At the LAK on r²SCAN geometries level, an In atom (neighbours O at 2.05, 2.06, 2.10, 2.23 and 2.25 Å; nearest metal In at 3.24 Å; 4.91 Å from the defect) at an O vacancy (charge +1; the missing O was bonded to 2 Ga and 1 Zn; nearest metals Ga at 1.6 Å, Zn at 1.7 Å, Ga at 2.1 Å, Zn at 3.6 Å and Zn at 3.6 Å) in non-crystalline InGaZnO4 formed by cooling at 3 kelvin per picosecond (remark: a learned potential made the glass; this form is never the stable one in HSE06) shows a s contribution to the local spin moment in the PAW sphere of 0.002 electrons, a p contribution to the atom's net spin in its projector augmented-wave (PAW) sphere of 0.001 electrons and a d-orbital spin population in the atom's PAW sphere of 0.000 electrons.

According to r2SCAN meta-GGA, an O atom (neighbours Ga at 1.84 Å (which has 4 O), Ga at 1.95 Å (4 O), Ga at 2.06 Å (5 O); 3.09 Å from the defect) at an O vacancy holding one H (charge 0; as H on metal; the missing O was bonded to 3 Ga; nearest metals Ga at 1.6 Å, Ga at 2.0 Å, Ga at 2.1 Å, Ga at 3.3 Å and Ga at 3.4 Å) in am-Ga2O3 (remark: a learned potential made the glass; this form is never the stable one in HSE06) has a s contribution to the local spin moment in the PAW sphere of 0.006 electrons and a p contribution to the atom's net spin in its projector augmented-wave (PAW) sphere of 0.038 electrons.

According to r2SCAN meta-GGA, an O atom (neighbours Zn at 1.90 Å (which has 3 O), Zn at 2.01 Å (4 O), In at 2.11 Å (4 O), In at 2.33 Å (6 O); 2.67 Å from the defect) at an O vacancy (charge +1; the missing O was bonded to 2 In and 2 Zn; nearest metals In at 2.1 Å, Zn at 2.2 Å, In at 2.3 Å, Zn at 2.5 Å and Zn at 3.5 Å) in amorphous In-Ga-Zn-O (In:Ga:Zn = 2:1:1) (remark: a learned potential made the glass; it may ionize in a larger cell; this form is never the stable one in HSE06) has a s contribution to the local spin moment in the PAW sphere of 0.008 electrons and a p contribution to the atom's net spin in its projector augmented-wave (PAW) sphere of 0.049 electrons.

At the r2SCAN meta-GGA level, an O atom (neighbours Ga at 1.81 Å (which has 4 O), Ga at 1.82 Å (4 O); 2.23 Å from the defect) at an O vacancy (charge +1; the missing O was bonded to 3 Ga; nearest metals Ga at 1.8 Å, Ga at 1.9 Å, Ga at 2.9 Å, Zn at 3.7 Å and Ga at 3.7 Å) in a-Ga-Zn-O (cation ratio Ga:Zn = 5:1) (remark: a learned potential made the glass; this form is never the stable one in HSE06) shows a s contribution to the local spin moment in the PAW sphere of 0.014 electrons and a p contribution to the atom's net spin in its projector augmented-wave (PAW) sphere of 0.039 electrons.